Calculated properties

When ordered CoGa₀.₈Al₀.₂ (P4/mmm) (+1.5% uniaxial strain along [110], other dimensions held) is calculated with PBEsol, the energy relative to the unstrained cell is 2.771 meV/atom and the uniaxial stress, positive in tension is 4.898 GPa. We ran MS0 on Ag₂CdSiSe₄ (I4̄2m) (remark: doubtful) and found that its hole mass (harmonic mean over directions) is 0.741 m_e. We ran r²SCAN+rVV10 on Mo₂RhCo (P4/mmm) and found that its volume is 13 Å³ per atom. When CaInBr₆ (Fm3̄m) is calculated with LDA, the Poisson's ratio (Hill average) is 0.383. When Ni2In-type Mn₂Sn (spins ferromagnetic) is calculated with WC, the density of states within about 0.4 eV of the Fermi level is 0.866 states/eV per atom, the spin polarisation near the Fermi level is -28.36 % and the largest spin moment on one atom is 2.830 μB. When Ga₇AlTe₃Se₅ (P3m1) (at 2 GPa) is calculated with HSE06+D3, the volume is 25 Å³ per atom. We ran PET-OMat-S (machine-learned potential) on AlIn₄Sb₃As₂ (R3m) and found that its elastic constant C44 is 18.52 GPa, its Poisson's ratio (Hill average) is 0.296, its Vickers hardness (empirical estimate) is 3.105 GPa, its longitudinal speed of sound in a polycrystal is 3.719 km/s, its transverse speed of sound in a polycrystal is 2.003 km/s and its elastic Debye temperature is 208.7 K. When Cs₃RhCl₆ (R3̄) is calculated with r2SCAN, the volume is 34 Å³ per atom. We ran r2SCAN on Ba₂Al₇Sn (P4̄m2) (on the lattice of Ba2Ga7Sn) and found that its mean distance to the nearest neighbour is 2.834 Å and its mean distance from the Al site to its first shell of neighbours is 2.705 Å. When GeTiO3 (Amm2) is calculated with PBEsol, the volume is 12 Å³ per atom. When Co₃Al₂ (P4/mmm) (+1.5% biaxial strain in the (001) plane) is calculated with PBEsol+SOC, the density of states within about 0.2 eV of the Fermi level is 0.748 states/eV per atom, the largest spin moment on one atom is 1.775 μB and the largest orbital moment on one atom, in size is 0.076 μB. We ran r²SCAN+rVV10 on C₈H₂₀Cu₂I₂N₄S₄ (P1̄) (at 2 GPa) and found that its theoretical smallest direct gap is 2.167 eV. We ran PBEsol on WRuNi2Ge2 (P4mm) and found that its density of states within about 0.2 eV of the Fermi level is 0.980 states/eV per atom, its spin polarisation near the Fermi level is -17.89 % and its largest spin moment on one atom is 0.400 μB. We ran r²SCAN+D3(BJ) on C₁₀H₇F₂N₃O (P1̄) (remark: doubtful) and found that its hole mass (harmonic mean over directions) is 2.285 m_e. We ran vdW-DF on Zr₅Au₄Co (P4/mmm) (on the lattice of Zr5Rh4Co) and found that its density of states within about 0.2 eV of the Fermi level is 1.023 states/eV per atom. We ran DD-r²SCANH on CsYMnCl6 (P-31c) and found that its theoretical band gap is 7.7 eV. We ran PBE0 on Ca₂TeSe₂ (I4/mmm) (on the lattice of Ba2TeSe2) and found that its theoretical smallest direct gap is 2.204 eV and its median energy of the optical transitions is 5.047 eV. We ran r2SCAN on AlGeSb (P3̄m1) and found that its formation energy is 0.0 eV per atom. We ran SevenNet-l3i5 (machine-learned potential) on Y₃FeAl₅ (P6̄2m) (remark: not the ground state) and found that its bulk modulus is 70 GPa. When AuAgPd₂In₂ (P3m1) is calculated with r2SCAN, the volume is 18 Å³ per atom. We ran rVV10 on C₅H₅ClIAs (P2₁/m) (at 3 GPa) (remark: doubtful: the cell isn't fully relaxed; without LO-TO splitting) and found that its highest zone-center phonon frequency is 3128 cm⁻¹. When BeCd4S5 (I-4) is calculated with r2SCAN, the mean electron effective mass is 0.19 electron masses. When Cu2ZnGeS4 (I-42m) is measured, the band gap is 2.25 eV (stannite, 300 K, direct). We ran HSE06 on stannite Cu2ZnGeS4 (I-42m) and found that its theoretical smallest direct gap is 1.770 eV. When HfTa₂C (Cmmm) is calculated with HSE03, the density of states within about 0.2 eV of the Fermi level is 0.427 states/eV per atom and the mean Fermi velocity is 5.003 10⁵ m/s. When cubic perovskite AgNiF3 (Pm-3m) is calculated with PBEsol+U, the net magnetic moment is 0.0 μB per atom. When Ti₃Ni₄Ge₂Si₂ (Immm) (+2% biaxial strain in the (001) plane, other dimensions held) is calculated with PBEsol, the density of states within about 0.4 eV of the Fermi level is 0.581 states/eV per atom, the energy relative to the unstrained cell is 11.88 meV/atom and the mean in-plane stress, positive in tension is 7.798 GPa. When MoWIr₆Ge₈ (R3) (at 16 GPa) is calculated with SevenNet-l3i5 (machine-learned potential), the volume is 14 Å³ per atom. When Fe₂PdNi₅ (Pbam) (-1% biaxial strain in the (001) plane) is calculated with PBEsol+DMFT, the largest lasting moment of a d shell in the paramagnet is 2.597 μB and the largest instantaneous moment of a d shell is 2.795 μB. When NbMo₇ (P4/mmm) (at 5 GPa) is calculated with revTPSS, the volume is 15 Å³ per atom. We ran WC on MgScBi (P4/nmm) and found that its theoretical band gap is 0.0 eV. We ran HLE17 on W₃NbS₂Se₄Te₂ (P3m1) and found that its theoretical band gap is 0.0 eV. When Ga₆AlBN₄As₄ (P1) (-1.5% biaxial strain in the (001) plane) is calculated with r2SCAN, the volume is 15 Å³ per atom.